r2SCAN run on ZnN6 (C2), under 6 GPa pressure finished: mass per unit volume = 3.127 g/cc, mean nearest-neighbor separation = 1.276 Å, shortest Zn–X distance (X in the first shell) = 1.932 Å, longest Zn bond length in the first coordination shell = 2.063 Å, ΔV/V_0 = -18.71 %
PBEsol run on BaSrYFeO6 (F-43m) finished: magnetic moment per atom = 0.30 μB/atom